Crystal & Space group & Method & Result \\
\hline
C8H16N2O2S2 & P21/c, no. 14 & r2SCAN+rVV10 shifted to the HSE06 gap & refractive index for 589 nm light polarised at an angle of 4° to the a-axis 1.69; RI at 589 nm (along b) 1.70; refractive index at 589 nm nearly normal to the ab plane 1.92 \\
Ba4FeTi2O10 & Cmce, no. 64 & r2SCAN+U shifted to the HSE06 gap & index of refraction along a at a wavelength of 589 nm 2.14; RI at 589 nm (along b) 2.22; index of refraction for c-polarized light (589 nm) 2.21 \\
LiCaPaS4 & Imma, no. 74 & r2SCAN+rVV10 shifted to the HSE06 gap & index of refraction along a at a wavelength of 589 nm 2.23; RI at 589 nm (along b) 2.43; index of refraction for c-polarized light (589 nm) 2.44 \\
LiSr2TcN4 & P21/m, no. 11 & r2SCAN shifted to the HSE06 gap & RI at 589 nm (along b) 2.58; refractive index for 589 nm light polarised at an angle of 16° to the a-axis 2.68; n(589 nm) at 32° from c 2.68 \\
MgCdMnTe3 & P3m1, no. 156 & r2SCAN+rVV10 shifted to the HSE06 gap & index of refraction at 589 nm for light polarized perpendicular to the c-axis 2.73; index of refraction for c-polarized light (589 nm) 2.70 \\
Mn2PtBr8 & C2/m, no. 12 & r2SCAN+U+rVV10 shifted to the HSE06 gap & refractive index for 589 nm light polarised at an angle of 27° to the a-axis 2.54; RI at 589 nm (along b) 2.77; n(589 nm) at 29° from c 3.15 \\
DyAsTe & Pnma & r2SCAN shifted to the HSE06 gap & index of refraction along a at a wavelength of 589 nm 4.71; RI at 589 nm (along b) 4.82; index of refraction for c-polarized light (589 nm) 3.69 \\
C5H10ClN3 & P21/c & r2SCAN+rVV10 shifted to the HSE06 gap & refractive index for 589 nm light polarised at an angle of 33° to the a-axis 1.60; RI at 589 nm (along b) 1.70; n(589 nm) at 19° from c 1.75 \\
Bi2ZrS5 & Cmcm, no. 63 & r2SCAN shifted to the HSE06 gap + SOC & index of refraction along a at a wavelength of 589 nm 4.36; RI at 589 nm (along b) 3.56; index of refraction for c-polarized light (589 nm) 4.51 \\
Ra2CuMn(P2O7)2 & P1, no. 1 & r2SCAN+U shifted to the HSE06 gap & real part of the refractive index at 589 nm with the electric field 6° off the b axis 1.65; refractive index n for 589 nm light polarised normal to (001) 1.69; RI at 589 nm (almost normal to the bc plane) 1.74 \\
V3O2(BO3) & P21212, no. 18 & r2SCAN+U shifted to the HSE06 gap & index of refraction along a at a wavelength of 589 nm 1.80; RI at 589 nm (along b) 1.95; index of refraction for c-polarized light (589 nm) 1.93 \\
CaAtF & P4/nmm, no. 129 & r2SCAN shifted to the HSE06 gap + SOC & index of refraction at 589 nm for light polarized perpendicular to the c-axis 2.24; index of refraction for c-polarized light (589 nm) 2.07 \\
Ra3Si6O12N2 & P-3, no. 147 & r2SCAN shifted to the HSE06 gap & index of refraction at 589 nm for light polarized perpendicular to the c-axis 1.72; index of refraction for c-polarized light (589 nm) 1.73 \\
Ti2VCl6 & C2/m, no. 12 & r2SCAN+U+rVV10 shifted to the HSE06 gap & refractive index for 589 nm light polarised at an angle of 28° to the a-axis 1.85; n(589 nm) at 43° from c 1.99; RI at 589 nm (along b) 2.06 \\
Rb3NpPu3S8 & R-3m, no. 166 & r2SCAN+rVV10 shifted to the HSE06 gap & index of refraction at 589 nm for light polarized perpendicular to the c-axis 2.91; index of refraction for c-polarized light (589 nm) 2.07 \\
KCeMgBr6 & P-31c & r2SCAN+U shifted to the HSE06 gap & index of refraction at 589 nm for light polarized perpendicular to the c-axis 1.67; index of refraction for c-polarized light (589 nm) 1.64 \\
defect chalcopyrite mercury gallium telluride & - & r2SCAN shifted to the HSE06 gap + SOC & index of refraction at 589 nm for light polarized perpendicular to the c-axis 3.87; index of refraction for c-polarized light (589 nm) 3.96 \\
ludwigite-type Cu2FeO2(BO3) & - & r2SCAN+U shifted to the HSE06 gap & refractive index for 589 nm light polarised at an angle of 17° to the a-axis 2.04; RI at 589 nm (along b) 2.25; n(589 nm) at 25° from c 2.34 \\
Sr10CuRu4O20 & I4/m, no. 87 & r2SCAN shifted to the HSE06 gap & index of refraction at 589 nm for light polarized perpendicular to the c-axis 2.35; index of refraction for c-polarized light (589 nm) 2.43 \\
C11H16Cl2N2O2Zn & P-1, no. 2 & r2SCAN+rVV10 shifted to the HSE06 gap & n(589 nm) at 41° from c 1.62; refractive index for 589 nm light polarised at an angle of 47° to the a-axis 1.84; refractive index for 589 nm light polarised at an angle of 50° to the a-axis 1.98 \\
NaHgMnCl6 & C2/c, no. 15 & r2SCAN+U+rVV10 shifted to the HSE06 gap & refractive index for 589 nm light polarised at an angle of 31° to the a-axis 1.86; n(589 nm) at 36° from c 2.60; real part of the refractive index at 589 nm with the electric field 10° off the b axis 2.81 \\
NASICON-type SrTi4(PO4)6 & - & r2SCAN shifted to the HSE06 gap & index of refraction at 589 nm for light polarized perpendicular to the c-axis 1.86; index of refraction for c-polarized light (589 nm) 1.87 \\
HgMnI3 & P-1, no. 2 & r2SCAN+U+rVV10 shifted to the HSE06 gap & real part of the refractive index at 589 nm with the electric field 33° off the b axis 2.14; refractive index for 589 nm light polarised at an angle of 60° to the a-axis 2.39; n(589 nm) at 44° from c 2.80 \\
NaFeI4 & I-4, no. 82 & r2SCAN+U+rVV10 shifted to the HSE06 gap & index of refraction at 589 nm for light polarized perpendicular to the c-axis 2.31; index of refraction for c-polarized light (589 nm) 2.26 \\
Li3ScI6 & C2 & r2SCAN+rVV10 shifted to the HSE06 gap & refractive index at 589 nm nearly normal to the ab plane 2.17; refractive index for 589 nm light polarised at an angle of 4° to the a-axis 2.19; RI at 589 nm (along b) 2.19 \\
C32H30Cl4N4O4 & P-1, no. 2 & r2SCAN+rVV10 shifted to the HSE06 gap & real part of the refractive index at 589 nm with the electric field 34° off the b axis 1.65; refractive index for 589 nm light polarised at an angle of 32° to the a-axis 1.79; n(589 nm) at 7° from c 1.83 \\
C5H11NO5S & P-1, no. 2 & r2SCAN+rVV10 shifted to the HSE06 gap & refractive index for 589 nm light polarised at an angle of 5° to the a-axis 1.57; real part of the refractive index at 589 nm with the electric field 54° off the b axis 1.59; n(589 nm) at 28° from c 1.63 \\
Na3In2CrO6 & C2/m, no. 12 & r2SCAN+U shifted to the HSE06 gap & refractive index n for 589 nm light polarised normal to (001) 1.84; refractive index for 589 nm light polarised at an angle of 38° to the a-axis 1.96; real part of the refractive index at 589 nm with the electric field 38° off the b axis 1.96 \\
KPt2S3 & R-3m, no. 166 & r2SCAN shifted to the HSE06 gap & index of refraction at 589 nm for light polarized perpendicular to the c-axis 3.46; index of refraction for c-polarized light (589 nm) 2.65 \\
NaBNH5 (sodium amidoborane) & Pbca, no. 61 & r2SCAN+rVV10 shifted to the HSE06 gap & index of refraction along a at a wavelength of 589 nm 1.58; RI at 589 nm (along b) 1.57; index of refraction for c-polarized light (589 nm) 1.56 \\
Li2PbThCl8 & P-1 & r2SCAN shifted to the HSE06 gap + SOC & real part of the refractive index at 589 nm with the electric field 32° off the b axis 1.79; refractive index for 589 nm light polarised at an angle of 50° to the a-axis 1.87; n(589 nm) at 37° from c 1.88 \\
KSr(CO3)F (potassium strontium carbonate fluoride) & P-6m2, no. 187 & r2SCAN shifted to the HSE06 gap & index of refraction at 589 nm for light polarized perpendicular to the c-axis 1.55; index of refraction for c-polarized light (589 nm) 1.45 \\